Within ωB97X-D3(BJ), gaseous GeCl2(OH)2⁺ (doublet, cation of: dichlorodihydroxygermane) is found to have a ZPE of 0.828 eV, a lowest harmonic wavenumber ν̃_min of 119 1/cm and a highest vibrational frequency in the harmonic approximation of 3840 1/cm.

Within ωB97X-D3(BJ), gaseous MoO(OMe)2⁻ (doublet, anion of: dimethoxooxomolybdenum) is found to have a ZPE of 2.295 eV.

Within ωB97X-D3(BJ), gaseous Mg(NH2)⁺ (singlet, cation of: amidomagnesium) is found to have a ZPE of 0.641 eV.

Within ωB97X-D3(BJ), gaseous NCl⁺ (doublet, cation of: nitrogen monochloride) is found to have a ZPE of 0.075 eV and a harm. freq. of 1209 1/cm.

Within ωB97X-D3(BJ), gaseous Mo(NtBu)2(OH)⁻ (singlet, anion of: bis(tert-butylimido)(hydroxo)molybdenum) is found to have a ZPE of 7.219 eV.

Within ωB97X-D3(BJ), gaseous GeHBr⁻ (doublet, anion of: bromogermylene) is found to have a ZPE of 0.165 eV.

gaseous WCl5(OH)⁻ (doublet, anion of: pentachloro(hydroxo)tungsten) was studied in ωB97X-D3(BJ), where its ZPE equals 0.536 eV, its lowest harmonic wavenumber ν̃_min equals 86 1/cm and its highest vibrational frequency in the harmonic approximation equals 3875 1/cm.

gaseous WO2S⁻ (doublet, anion of: dioxosulfidotungsten) was studied in ωB97X-D3(BJ), where its ZPE equals 0.187 eV.

gaseous SiBrI3⁺ (doublet, rearranged, cation of: bromotriiodosilane) was studied in ωB97X-D3(BJ), where its ZPE equals 0.125 eV, its lowest harmonic wavenumber ν̃_min equals 56 1/cm and its highest vibrational frequency in the harmonic approximation equals 548 1/cm.

Within ωB97X-D3(BJ), gaseous Rh(NMe2) (name: (dimethylamido)rhodium) is found to have a ZPE of 2.203 eV.

Within ωB97X-D3(BJ), gaseous Y(MeCp)3⁺ (doublet, cation of: tris(methylcyclopentadienyl)yttrium) is found to have a ZPE of 9.184 eV.

gaseous Co(OMe) (name: methoxocobalt) was studied in ωB97X-D3(BJ) (remark: a ground state's spin is unsure), where its ZPE equals 1.110 eV, its lowest harmonic wavenumber ν̃_min equals 99 1/cm and its highest vibrational frequency in the harmonic approximation equals 3053 1/cm.

gaseous GeMe3I⁻ (doublet, in loosely held pieces, anion of: iodotrimethylgermane) was studied in ωB97X-D3(BJ), where its ZPE equals 2.988 eV.

Within ωB97X-D3(BJ), gaseous TeO2⁺ (doublet, cation of: tellurium dioxide) is found to have a ZPE of 0.118 eV.

gaseous Mo(CO)2(CNMe)⁺ (doublet, cation of: dicarbonyl(methyl isocyanide)molybdenum) was studied in ωB97X-D3(BJ) (remark: a ground state's spin is unsure), where its ZPE equals 1.759 eV.

gaseous Ir(O2CH)3 (name: tris(formato)iridium) was studied in ωB97X-D3(BJ), where its ZPE equals 2.050 eV.

gaseous InBr3(OMe2) (name: tribromo(dimethyl ether)indium) was studied in ωB97X-D3(BJ), where its ZPE equals 2.313 eV.

gaseous SiF2(NH3)⁻ (doublet, in loosely held pieces, anion of: amminedifluorosilicon) was studied in ωB97X-D3(BJ) (remark: the ion is at best metastable), where its ZPE equals 1.090 eV, its lowest harmonic wavenumber ν̃_min equals 42 1/cm and its highest vibrational frequency in the harmonic approximation equals 3592 1/cm.

Within ωB97X-D3(BJ), gaseous AlMe2(NEtMe)⁻ (doublet, anion of: (ethylmethylamido)dimethylaluminium) (remark: the ion is at best metastable) is found to have a ZPE of 4.904 eV.

gaseous VO(OH)⁻ (quartet, anion of: hydroxooxovanadium) was studied in ωB97X-D3(BJ), where its ZPE equals 0.390 eV.

gaseous GeH(SiH3)⁻ (doublet, anion of: hydrido(silyl)germanium) was studied in ωB97X-D3(BJ), where its ZPE equals 0.800 eV, its lowest harmonic wavenumber ν̃_min equals 183 1/cm and its highest vibrational frequency in the harmonic approximation equals 2096 1/cm.

Within ωB97X-D3(BJ), gaseous SnCl2(OH2)⁻ (doublet, in loosely held pieces, anion of: aquadichlorotin) is found to have a ZPE of 0.705 eV, a lowest harmonic wavenumber ν̃_min of 13 1/cm and a highest vibrational frequency in the harmonic approximation of 3821 1/cm.

gaseous SnHMe2 (name: hydridodimethyltin) was studied in ωB97X-D3(BJ), where its ZPE equals 2.130 eV.

Within ωB97X-D3(BJ), gaseous WI⁺ (quintet, cation of: tungsten monoiodide) is found to have a ZPE of 0.017 eV and a harm. freq. of 267 1/cm.